DFT results

## Al(CH$_{3}$)$_{3}$* → Al(CH$_{3}$)$_{2}$* + CH$_{3}$* on PF$_{3}$-precovered (2.1 nm⁻²) Al/Ni-terminated NiAl(110), slab cell with a surface area of 0.94 nm²
r2SCAN+rVV10//rev-vdW-DF2 results
remark: the same calculation in rev-vdW-DF2 missed its lab check on clean surfaces' barriers
forward barrier E$_{a}$,fwd, referenced to the adsorbed reactant: 0.05 eV
E$_{TS}$ relative to the gas-phase reactant: -1.00 eV
difference in gas-referenced transition-state energy between the covered and clean surfaces (covered − clean): 0.02 eV

## the reaction AlH(CH3)2I* → Al(CH3)2I* + H* on Al/Cu-terminated η2-CuAl(001) (axes b < c < a)
RPBE//rev-vdW-DF2 results
remark: the barrier may be too low, as DFT didn't follow the whole path
forward barrier E$_{a}$,fwd, referenced to the adsorbed reactant: 0.96 eV

## CH$_{3}$CH(CH$_{3}$)OH* → CH$_{3}$C(CH$_{3}$)OH* + H* on Ru(0001) precovered with 2.0 CH$_{2}$CHCHCH$_{2}$/nm², slab cell with a surface area of 1.02 nm²
RPBE//rev-vdW-DF2 results
remark: the reactant is unbound in this method, so this means little
forward barrier E$_{a}$,fwd, referenced to the adsorbed reactant: 1.37 eV

## reaction Al(C2H5)2(Cp)* → Al(C2H5)2* + (Cp)* on Al-terminated RuAl(100)
RPBE//rev-vdW-DF2 results
remark: an adsorbate's ring lies on the surface, and has nearly left its metal
forward barrier E$_{a}$,fwd, referenced to the adsorbed reactant: 0.37 eV

## reaction RhCl(CO)2* → Rh(CO)2* + Cl* on Si-terminated MnP-type RhSi(011) (axes b < a < c) precovered with 7.6 CH3 per nm², slab cell with a surface area of 1.58 nm²
RPBE//rev-vdW-DF2 results
remark: the surface itself rearranges; the layer rearranges into a higher form than its reference, and a lower one may exist; the barrier may be too high, as the path starts above the reactants' lowest state; the search may have missed a lower arrangement of the layer; the reactant is unbound in this method, so this means little
forward barrier E$_{a}$,fwd, referenced to the adsorbed reactant: 0.64 eV

## SiIN(CH$_{3}$)$_{2}$(ads) → N(CH$_{3}$)$_{2}$(ads) + SiI(ads) on Mo$_{5}$Si$_{3}$(110) with Si termination
RPBE//rev-vdW-DF2 results
forward barrier E$_{a}$,fwd, referenced to the adsorbed reactant: 0.95 eV

## reaction Si2H6* → 2 SiH3* on Si-terminated PtSi(011) (axes b < a < c) precovered with 15.8 Si per nm², slab cell with a surface area of 1.58 nm²
optB88-vdW//rev-vdW-DF2 results
remark: the same calculation in rev-vdW-DF2 missed its lab check on clean surfaces' barriers; the search may have missed a lower arrangement of the layer
forward barrier E$_{a}$,fwd, referenced to the adsorbed reactant: 1.04 eV
E$_{TS}$ relative to the gas-phase reactant: 0.54 eV
difference in gas-referenced transition-state energy between the covered and clean surfaces (covered − clean): 0.34 eV

## reaction Rh(Cp)* → Rh(cyclo[CCHCHCHCH])* + H* on Rh(100)
rev-vdW-DF2 results
remark: this method missed its lab check
forward barrier E$_{a}$,fwd, referenced to the adsorbed reactant: 0.81 eV

## H-transfer step from adsorbed SiH(CH$_{3}$)$_{3}$ to the Pt(111) surface, SiH(CH$_{3}$)$_{3}$* → Si(CH$_{3}$)$_{3}$* + H*
optB88-vdW//rev-vdW-DF2 results
remark: the same calculation in rev-vdW-DF2 missed its lab check; the path may rise further; it probably has a faster way to split; only an estimate, as no saddle converged
forward barrier E$_{a}$,fwd, referenced to the adsorbed reactant: 0.54 eV
E$_{TS}$ relative to the gas-phase reactant: -0.09 eV

## reaction O2* → 2 O* on Si-terminated Mo3Si(110) precovered with 17.0 O per nm², slab cell with a surface area of 1.35 nm²
optB88-vdW//rev-vdW-DF2 results
remark: the same calculation in rev-vdW-DF2 missed its lab check on clean surfaces' barriers; the surface itself rearranges; the layer rearranges into a lower form than its reference; an adsorbed state may be short-lived; it may split as it lands; the layer has a lower arrangement that the search missed; counts from the reactant's rearranged layer; the search may have missed a lower arrangement of the layer; may include a further rebuilding of the surface
forward barrier E$_{a}$,fwd, referenced to the adsorbed reactant: 0.47 eV

## elementary step SiHCl$_{3}$* → SiCl$_{3}$* + H* on TaSi$_{2}$(10-12) (Si termination) with CH$_{3}$O pre-adsorbed at 7.9 per nm², slab cell with a surface area of 1.53 nm²
RPBE//rev-vdW-DF2 results
remark: the surface itself rearranges; the layer rearranges into a lower form than its reference; an adsorbed state may be short-lived; the layer has a lower arrangement that the search missed; counts from the reactant's rearranged layer; the search may have missed a lower arrangement of the layer; may include a further rebuilding of the surface; the barrier may be too low, as DFT didn't follow the whole path; the reactant is unbound in this method, so this means little
forward barrier E$_{a}$,fwd, referenced to the adsorbed reactant: 1.03 eV

## H-transfer step from adsorbed CH$_{3}$NC(CH$_{3}$)NCH$_{2}$ to the Cu(111) surface, CH$_{3}$NC(CH$_{3}$)NCH$_{2}$* → CH$_{3}$NC(CH$_{3}$)NCH* + H*
RPBE//rev-vdW-DF2 results
forward barrier E$_{a}$,fwd, referenced to the adsorbed reactant: 1.22 eV
E$_{TS}$ relative to the gas-phase reactant: 1.13 eV

## decomposition of chemisorbed or physisorbed SiF$_{3}$N(CH$_{3}$)$_{2}$ to surface-bound SiF$_{2}$N(CH$_{3}$)$_{2}$ and F on Si/Ti-terminated Ti$_{5}$Si$_{3}$(0001)
rev-vdW-DF2 results
remark: this method missed its lab check; the program warned about an electronic state; the barrier may be too low, as DFT didn't follow the whole path
forward barrier E$_{a}$,fwd, referenced to the adsorbed reactant: 0.11 eV
E$_{TS}$ relative to the gas-phase reactant: -1.99 eV

## reaction Co(acac)3* → Co(acac)2* + acac* on Co/Si-terminated CoSi(100) precovered with 5.1 Cl per nm², 1.56 nm² cell, acac: acetylacetonate
rev-vdW-DF2 results
remark: this method missed its lab check on clean surfaces' barriers; only an estimate, as no saddle converged
forward barrier E$_{a}$,fwd, referenced to the adsorbed reactant: 1.38 eV
E$_{TS}$ relative to the gas-phase reactant: 0.69 eV

## the reaction Hf(NH)F2* → HfNF2* + H* on Hf/N-terminated HfN(100)
rev-vdW-DF2 results
remark: this method missed its lab check; the barrier may be too low, as DFT didn't follow the whole path
forward barrier E$_{a}$,fwd, referenced to the adsorbed reactant: 1.06 eV

## splitting of adsorbed H$_{2}$ into 2 adsorbed hydrogen atoms on the iridium (111) surface carrying 2.9 PF$_{3}$ species per square nanometer, slab cell with a surface area of 1.03 nm²
RPBE//rev-vdW-DF2 results
remark: a stray imaginary mode, so a lower structure may lie near; the saddle is mainly another motion than the bond's breaking
forward barrier E$_{a}$,fwd, referenced to the adsorbed reactant: 0.28 eV
E$_{TS}$ − E(separately adsorbed products): 0.93 eV
E$_{TS}$ relative to the gas-phase reactant: 0.24 eV